{"formula": "NaBa3P", "sg": "P6_3/mmc", "xc": "WC", "remark": "doubtful: it includes the strain energy of another functional's geometry", "formation enthalpy [eV per atom]": -0.47}
{"formula": "TaCo6Al5", "sg": "Cmmm", "xc": "BEEF-vdW", "remark": "doubtful: it includes the strain energy of another functional's geometry", "formation enthalpy [eV per atom]": -0.53}
{"formula": "MgRh2Ni", "sg": "I-4m2", "xc": "r²SCAN", "formation enthalpy [eV per atom]": -0.15}
{"formula": "ordered PtSe0.125S0.875", "sg": "P1", "xc": "GGA-PBEsol", "formation enthalpy [eV per atom]": -0.42}
{"formula": "Ga2Al3Sb2P3", "sg": "Cm", "xc": "PBEsol+D3(BJ)", "remark": "doubtful: it includes the strain energy of another functional's geometry", "formation enthalpy [eV per atom]": -0.26}
{"formula": "Mg4IrPdGe2", "sg": "P-6m2", "xc": "LDA", "remark": "doubtful: it includes the strain energy of another functional's geometry", "formation enthalpy [eV per atom]": -0.48}
{"formula": "Rb2TeSe2", "sg": "Cmc21", "xc": "SG4", "formation enthalpy [eV per atom]": -0.78}
{"formula": "Cu2InSi", "sg": "P2_1/m", "xc": "N12", "remark": "doubtful: it includes the strain energy of another functional's geometry", "formation enthalpy [eV per atom]": -0.01}
{"formula": "Mg4Pd2GaAl", "sg": "P-6m2", "xc": "GGA-PBEsol", "formation enthalpy [eV per atom]": -0.50}
{"formula": "MgLi2SiSTe3", "sg": "Cm", "xc": "HSE", "formation enthalpy [eV per atom]": -0.85}
{"formula": "NbRhAl2", "sg": "P4/mmm", "xc": "LDA", "remark": "doubtful: it includes the strain energy of another functional's geometry", "formation enthalpy [eV per atom]": -0.69}
{"formula": "Ca4Ru2CoIrSn8", "sg": "Cm", "xc": "BEEF-vdW", "remark": "doubtful: it includes the strain energy of another functional's geometry", "formation enthalpy [eV per atom]": -0.39}
{"formula": "Zn5SSe2Te2", "sg": "Cm", "xc": "PET-OMat-S (machine-learned potential)", "formation enthalpy [eV per atom]": -0.61}
{"formula": "Tl2VCl6", "sg": "Fm-3m", "xc": "r²SCAN", "formation enthalpy [eV per atom]": -1.34}
{"formula": "TaWB", "sg": "P4/mbm", "xc": "GGA-PBEsol", "formation enthalpy [eV per atom]": -0.48}
{"formula": "Co5Al2Ga4", "sg": "Imm2", "xc": "OFR2", "remark": "doubtful: it includes the strain energy of another functional's geometry", "formation enthalpy [eV per atom]": -0.38}